* Mg4ZnS2Se3 (space group Imm2): PET-OMat-S (machine-learned potential) volume 24.7 Å³ per atom
* La₂ScCu (space group P4mm): vdW-DF volume 28.2 Å³ per atom
* Cr3Si-type Mo₃Sn: DFT-PBEsol volume 16.2 Å³ per atom
* Cd₃BeS₃Te (space group R3m): DFT-HSE06 volume 24.3 Å³ per atom